formula; space group; case; functional; remark; result
low-density non-crystalline InGaZnO4 (mass density 5.24 g/cm³); -; "Ga atom (bonded to 4 O; 3.81 Å from the defect) at an O vacancy holding one H (charge -1; as H on metal; the missing O was bonded to 1 In, 1 Ga and 1 Zn; nearest metals Zn at 1.5 Å, Ga at 1.9 Å, In at 2.2 Å, Zn at 2.7 Å and In at 3.1 Å)"; r²SCAN; "not checked against measurements; a learned potential made the glass; metals trap two of the electrons, and in HSE06 such forms are almost never as stable as charge +1; without the cell's charged background, about 0.2 eV higher per unit of positive charge; with the core hole its sign may differ"; "initial-state Ga 1s core-level shift (CLS) from the mean Ga binding energy in the defect-free film -0.27 eV; change in the atom's initial-state Ga 1s binding energy on introducing the defect -0.35 eV"
zinc-blende InP; F-43m; O on P's site, charge 0, spin 1/2, about Td symmetry, nucleus: In with 1 O at 2.31 Å and 3 P at 2.58 to 2.59 Å, 2.31 Å from the atom with the most spin, mean of 4 alike; DD-PBE0 on HSE06 geometries; the isotropic part lacks core polarization; "indium-115 isotropic HFC constant 779 MHz; b(¹¹⁵In) (A∥ = a + 2b) 24.3 MHz"
gaseous HBr; -; name: hydrogen bromide; binary-encounter-Bethe (BEB) theory on Hartree-Fock orbitals with an ωB97M-V threshold; not checked against measurements; "total electron ionization (EI) cross-section maximum 4.60 Å²; electron energy at which the ionization cross section peaks 62 eV"
Cu(111) with adsorbed HCl; -; -; detailed balance with unit sticking on r²SCAN+rVV10//rev-vdW-DF2; the same calculation in rev-vdW-DF2 missed its lab check on binding energies; "base-10 logarithm of the desorption rate constant in s⁻¹ at 200 °C 11.0; base-10 logarithm of the desorption rate constant in s⁻¹ at 300 °C 11.4; base-10 logarithm of the desorption rate constant in s⁻¹ at 400 °C 11.6"
gaseous SiF3(dmp); -; name: (3-dimethylaminopropyl)trifluorosilane; binary-encounter-Bethe (BEB) theory on Hartree-Fock orbitals with an ωB97M-V threshold; not checked against measurements; "total electron ionization (EI) cross-section maximum 18.9 Å²; electron energy at which the ionization cross section peaks 90 eV"
CH3CCH2N(CH3)CH3 adsorbed on Al/Ni-terminated NiAl(110); -; -; r²SCAN+rVV10//rev-vdW-DF2; the same calculation in rev-vdW-DF2 missed its lab check; ΔE_form with CH4, NH3 and H2 gases as the energy reference 4.95 eV
interstitial Sr in OSG (SiCOH) (a quarter of bridging linkages CH2); -; charge +1, Fermi level at mid-gap, mean over cells' lowest sites; HSE06 on r²SCAN geometries; "not checked against measurements; the glass is a bond-switching model"; solution energy with a gas-phase Sr atom as reference -1.68 eV
gallium zinc oxide (amorphous, 1 Ga per 1 Zn); -; "hydroxyl's H at interstitial H (charge -1; with two electrons trapped on metals)"; r²SCAN; "such values missed their lab check, which had only other elements; a learned potential made the glass; some sites may ionize in a larger cell; most sites include a lasting rearrangement of the glass; most sites are probably less stable than at charge +1"; "²H quadrupole coupling e²qQ/h (C_Q), average magnitude over 8 sites 0.238 MHz; lower end of the range of ²H C_Q magnitudes at 8 sites 0.176 MHz; max. absolute ²H QCC (C_Q, 8 sites) 0.285 MHz; SD (1σ) of abs(C_Q) for ²H over 8 sites 0.037 MHz"
CH3 loss from Si(CH3)(OC(CH3)(CHC(CH3)(O)))* on Ir(111) to give SiOC(CH3)(CHC(CH3)(O))* and CH3*; -; -; r²SCAN+rVV10//rev-vdW-DF2; not checked against measurements; reaction energy with each species adsorbed separately 0.69 eV
gas-phase reaction SnMe3(OMe) → SnMe3 + OMe; -; -; a collision-limit estimate on PBE0-D3(BJ); not checked against measurements; "common logarithm of an upper bound on the high-pressure-limit rate constant in s⁻¹ at 200 °C -17.2; common logarithm of an upper bound on the high-pressure-limit rate constant in s⁻¹ at 300 °C -10.9; common logarithm of an upper bound on the high-pressure-limit rate constant in s⁻¹ at 400 °C -6.6"
reaction YCl3(AsH3)(g) → YCl2(AsH3)(g) + Cl(g); -; -; ωB97M-V//ωB97X-D3(BJ); not checked against measurements; bond dissociation energy at 0 K 5.75 eV
amorphous In-Ga-Zn-O (In:Ga:Zn = 5:1:3); -; In atom (bonded to 5 O at 2.08 to 2.17 Å), defect-free, quenched sample 2; r²SCAN with semicore states; "such values missed their lab check, which had only other elements; a learned potential made the glass; the sign means little, as η is near 1"; indium-115 quadrupolar coupling C_Q 235 MHz
otherwise H-covered Si(001)-2×1 with rebonded SB steps; -; reaction SiH2Cl2(g) → SiHCl2* + H* (dissociative adsorption) at two neighbouring rebonded atoms at a step's foot (bare Si and bare Si), 4.73 nm² cell; RPBE//r²SCAN+rVV10; "r2SCAN+rVV10 missed its lab check on barriers; a barrierless path may exist"; "surface reaction barrier from the adsorbed reactant, E_act 0.00 eV; apparent activation energy (TS relative to the separated reactants) 0.17 eV; reverse barrier 2.15 eV; Ea,overall (largest energy increase from any state to a later one) 0.17 eV"
Hf0.5Zr0.5O2 in the monoclinic P21/c phase with cation-site fractions of 6.25% La and 6.25% Ga and a compensating O-site vacancy fraction of 3.12%; -; stress-free, one quasi-random Hf14Zr14La2Ga2O62 cell; r²SCAN+rVV10; not checked against measurements; average high-frequency dielectric constant ε∞ 4.66
wurtzite Al0.67Sc0.33N with Ca on 6.25% of the cation sites and compensating vacancies on 2.08% of the N sites; -; stress-free, one quasi-random Al29Sc16Ca3N47 cell; LDA; the same calculation in r2SCAN+rVV10 missed its lab check; "in-plane optical dielectric constant (perpendicular to c) 5.53; electronic dielectric constant along [0001] 5.79"
ZrO2 in the monoclinic P21/c phase with cation-site fractions of 6.25% Y and 6.25% Gd and a compensating O-site vacancy fraction of 3.12%; -; stress-free, one quasi-random Zr28Y2Gd2O62 cell; r²SCAN+rVV10; -; "mean Born charge of yttrium 3.91 e; mean Born charge of zirconium 5.23 e; mean Born charge of gadolinium 4.04 e; mean Born charge of oxygen -2.62 e"
reaction Mo((CH3)3CN)2(N(CH3)2)2(g) + 8 H2O(g) → Mo(s) + 2 CH3C(CH2)CH3(g) + 4 CO2(g) + 15 H2(g) + 2 N2(g); -; -; r²SCAN+rVV10//rev-vdW-DF2; this method missed its lab check, putting depositions too far uphill; "ZPE-uncorrected reaction energy (electronic energies only) 8.68 eV; reaction free energy at 200 °C with each gas at 1 bar -2.54 eV; reaction free energy at 300 °C with each gas at 1 bar -4.25 eV; reaction free energy at 400 °C with each gas at 1 bar -6.00 eV"
surface reaction CH3CHCH_ads → CH3CCH_ads + H_ads on CoSi2(110), Co/Si termination; -; -; optB88-vdW//rev-vdW-DF2; the same calculation in rev-vdW-DF2 missed its lab check; activation energy from the adsorbed reactant 0.85 eV
slab model of the tetragonal Hf0.5Zr0.5O2 (001) surface (P42/nmc, free-standing, 6 cation layers); -; indexed on a 3.6 × 3.6 × 5.2 Å cell, Hf and Zr in alternate planes, bare; r²SCAN+rVV10; not checked against measurements; "interlayer spacing between cation layers 1 and 2 (numbered from the surface, averaged over both faces) 2.639 Å; interlayer spacing between cation layers 2 and 3 (numbered from the surface, averaged over both faces) 2.614 Å; interlayer spacing between cation layers 3 and 4 (numbered from the surface, averaged over both faces) 2.605 Å"
wurtzite indium(III) nitride; No. 186; averaged over directions; HSE06 (partly with r²SCAN force constants) + Boltzmann transport (3- and 4-phonon scattering); only informally compared with measurements; isotopically pure lattice thermal conductivity at 300 K 134 W m⁻¹ K⁻¹
amorphous Si3N4, surface groups: 4.3 NH2/nm² + 4.3 NH/nm²; -; "RuO4 adsorbed on a full inhibitor layer of butanal (bound by butanal → C4H8O*; 0.9 per nm²), 1.16 nm² cell"; HSE06-D3(BJ)//r²SCAN+rVV10; "not checked against measurements; one patch of a glass that a learned potential made; the slab has a lower form"; adsorption energy of the intact molecule, negative when bound -0.73 eV
gadolinium-doped Hf0.5Zr0.5O2, antipolar orthorhombic phase (Pbca), 6.25% of cation sites doped, 1.56% of oxygen sites vacant as compensation; -; clamped to the polar phase's (001) plane at 0% biaxial strain, in its own lowest orientation, one quasi-random Hf15Zr15Gd2O63 cell; r²SCAN+rVV10; -; "mean Bader net atomic charge on gadolinium 2.20 e; mean Bader net atomic charge on hafnium 2.73 e; mean Bader net atomic charge on zirconium 2.69 e; mean Bader net atomic charge on oxygen -1.36 e"
TiN(111), with a full layer of NH in the places of the next N; -; reaction N-H* + MoO2Cl2 → N-MoOCl2(OH)*, 0.93 nm² cell, gas at 10 Pa; transition-state theory on r²SCAN+rVV10; "this method missed its lab check on sticking probabilities; crowded by its periodic images; the adsorbed molecule is an ion; the product can fall back, so it assumes a further step that takes 1 s"; "log10 of the net rate per site in s⁻¹ at 150 °C, ignoring competing reactions 2.2; log10 of the net rate per site in s⁻¹ at 250 °C, ignoring competing reactions -0.2; log10 of the net rate per site in s⁻¹ at 350 °C, ignoring competing reactions -2.4; log10 of the net rate per site in s⁻¹ at 450 °C, ignoring competing reactions -3.9"
HfO2 with the monoclinic P21/c structure, B acceptors on 12.5% of the cation sublattice, O-site vacancies (3.12%) providing charge compensation; -; stress-free, one quasi-random Hf28B4O62 cell; r²SCAN+rVV10; -; "density 9.193 g/cm³; effective polar phonon frequency ω_eff 370 cm^-1"